Calculated properties

compound  symmetry  functional  remark  mixing enthalpy with respect to Cmc21 Bi₂OSe₂ and Cmc21 Sb₂OSe₂ [meV atom⁻¹]
BiSb3O2Se4  Cm  r²SCAN0+SOC  doubtful: it includes the strain energy of another functional's geometry  4.119